HgZnBe2S4 [P-42m] was studied in DFT (PBEsol), where its direction-averaged hole mass mh (harmonic mean) equals 0.404 m_0, its GH equals 36.36 GPa, its modulus of elasticity (Hill average) equals 94.97 GPa, its elastic stiffness c11 equals 112.0 GPa and its elastic stiffness c12 equals 62.04 GPa. Within PBEsol+D3(BJ), AlN [R3m] (-0.8% uniaxial strain along [0001]) is found to have an energy difference ΔE with respect to the unstrained lattice of 0.796 meV per atom and a σ_uniaxial (tensile > 0) of -3.120 GPa. Within DFT (r2SCAN), VK2Br3F [Immm] (on the lattice of K2VCl3F) is found to have a lowest zone-center optical phonon frequency (negative if imaginary) of 43.35 cm^-1. Within DFT-LDA, Ni2Si3 [P63/mmc] is found to have a volume of 12.5 A^3/atom. Within DFT (PBEsol), ordered W0.8Mo0.2N [P-6m2] is found to have an a of 2.840 Å, a cell length c of 14.37 Å, a theoretical density of 14.91 g/cm3 and an avg. NN distance rNN of 2.168 Å. Ti3BC3 [P4/mmm] (on the lattice of Sc3BC3) was studied in DFT (r2SCAN), where its density of states within about 0.2 eV of the Fermi energy equals 0.337 states/eV per atom. Within hybrid DFT (HSE06), Al2In2AsN3 [P3m1] is found to have a calculated bandgap of 0.00 eV. Within MACE-MPA-0 (machine-learned potential), ZnNbTi [Imm2] (remark: doubtful: it relaxed to a cell whose proportions differ from the given one's by over 8%) is found to have a bulk modulus B0 of 129 GPa. Mo7Ge [Pm-3] was studied in DFT (PBEsol), where its formation enthalpy equals -0.01 eV/atom. Within DFT (r2SCAN), FeMn3Co4 [Im-3m] is found to have a volume of 11.5 A^3/atom. Within vdW-DF3-opt1, SnGe [P3m1] is found to have a density of states within about 0.2 eV of the Fermi energy of 0.158 states/eV per atom. GaTi2Ge3 [Amm2] (+2.4% biaxial strain in the (001) plane) was studied in DFT (r2SCAN), where its calculated bandgap equals 0.00 eV.